- trigonal Cr4W3Nb2 (P-3m1): HSE12s (remark: doubtful) mean density of states in a window of roughly ±0.2 eV centred on E_F 0.251 states/eV per atom
- tetragonal Ni2ZrSr (P4/mmm): DFT-HSE06 elastic-constant Debye temperature T_D 289.3 K